DFT (r2SCAN) predicts that ordered Cd$_{0.5}$Hg$_{0.5}$S$_{0.5}$Te$_{0.5}$(11-20) surface (space group #160) (8.7 Å thin film) has a VBM depth below vacuum of 5.6 eV.
DFT (PBE) gives Ge$_{2}$N$_{2}$O(010) surface (space group #36) (8.8 Å thin film) a VBM depth below vacuum of 6.6 eV.
DFT (r2SCAN) predicts that SrCuP(11-20) surface (space group #194) (6.2 Å thin film) has a VBM depth below vacuum of 3.8 eV.
SCAN gives β-Si$_{3}$N$_{4}$(0001) surface (4.4 Å thin film) a VBM depth below vacuum of 6.1 eV.
HSEsol predicts that the (100) surface of NaZnP (space group P4/nmm) (12.0 Å film) has a VBM depth below vacuum of 4.2 eV.
r2SCAN+rVV10 gives a thin film exposing the (0001) face of MgTiO$_{3}$ (approximately 9 Å thick) a VBM depth below vacuum of 6.3 eV.
DFT (LDA) predicts that ordered Ga$_{0.25}$Al$_{0.75}$As$_{0.25}$Sb$_{0.75}$(11-20) surface (space group #160) (10.8 Å thin film) has a VBM depth below vacuum of 4.9 eV.
DFT (PBEsol) gives Sc$_{3}$In$_{2}$AlN$_{6}$(100) surface (space group #12) (9.5 Å thin film) a VBM depth below vacuum of 4.1 eV.